Calculated properties

intermetallic Ti2Pd2InBi in I-42d by r2SCAN meta-GGA -> formation energy from the elements -0.47 eV/atom